Computed values

Compound & Space group & Theory & Incompressibility [GPa] \\
\hline
GaAlP2 & P-4m2 & r²SCAN & 89 \\